DFT results

Compound; Functional; Barrier height for holes going from the film to the substrate [eV]; Barrier height for electrons going from the substrate to the film [eV]
GaSb (110) (F-43m) covered by Al₂TiO₅ (010) (Cmcm); r²SCAN+rVV10 with HSE06 band edges; -4.13; -0.0225